Calculations on VOCl<sub>3</sub> + NH<sub>3</sub> → V(NH<sub>2</sub>)(OH)Cl<sub>3</sub> (addition, gas phase) with transition-state theory with Eckart tunneling on ωB97M-V//ωB97X-D3(BJ) (remark: not checked against measurements; may be far slower at low pressure) yield a high-pressure-limit log₁₀(reaction efficiency per collision) at 100 °C of -28.8, a high-pressure-limit log₁₀(reaction efficiency per collision) at 200 °C of -23.8, a high-pressure-limit log₁₀(reaction efficiency per collision) at 300 °C of -20.4 and a high-pressure-limit log₁₀(reaction efficiency per collision) at 400 °C of -18.0.
With transition-state theory with Eckart tunneling on ωB97M-V//ωB97X-D3(BJ), we obtain for the gas-phase reaction WF6 + Si(OH)(CH3)(OSiH3)2 → W(OSi(CH3)(OSiH3)2)F5 + HF (second reactant: a molecular model of a silanol beside a methyl; surface modeled: a low-k organosilicate) (remark: not checked against measurements) a high-pressure-limit log₁₀(reaction efficiency per collision) at 100 °C of -13.4, a high-pressure-limit log₁₀(reaction efficiency per collision) at 200 °C of -12.0, a high-pressure-limit log₁₀(reaction efficiency per collision) at 300 °C of -11.1 and a high-pressure-limit log₁₀(reaction efficiency per collision) at 400 °C of -10.4.
Calculations on the gas-phase reaction CH3C(O)OH + SiH(NH2)3 → H2 + Si(NH2)3(OC(O)(CH3)) (second reactant: a molecular model of a hydride on nitride; surface modeled: silicon nitride) with transition-state theory with Eckart tunneling on ωB97M-V//ωB97X-D3(BJ) (remark: not checked against measurements) yield a high-pressure-limit log₁₀(reaction efficiency per collision) at 100 °C of -16.4, a high-pressure-limit log₁₀(reaction efficiency per collision) at 200 °C of -14.3, a high-pressure-limit log₁₀(reaction efficiency per collision) at 300 °C of -13.0 and a high-pressure-limit log₁₀(reaction efficiency per collision) at 400 °C of -12.0.
With transition-state theory with Eckart tunneling on ωB97M-V//ωB97X-D3(BJ), we obtain for the gas-phase ligand redistribution reaction Si(CH<sub>3</sub>)<sub>3</sub>(N(CH<sub>3</sub>)<sub>2</sub>) + SiH<sub>2</sub>Cl<sub>2</sub> → SiCl(CH<sub>3</sub>)<sub>2</sub>(N(CH<sub>3</sub>)<sub>2</sub>) + SiH<sub>2</sub>ClCH<sub>3</sub> (remark: not checked against measurements) a high-pressure-limit log₁₀(reaction efficiency per collision) at 100 °C of -31.7, a high-pressure-limit log₁₀(reaction efficiency per collision) at 200 °C of -26.4, a high-pressure-limit log₁₀(reaction efficiency per collision) at 300 °C of -22.9 and a high-pressure-limit log₁₀(reaction efficiency per collision) at 400 °C of -20.4.